First-principles data

ScAg$_2$ (I4/mmm), (100) surface plane, 8.9 Å film | PBE | average nearest-neighbor distance ⟨d$_{NN}$⟩ 2.886 Å | geometric slab thickness excluding atomic radii 7.119 Å | shortest interatomic contact 2.849 Å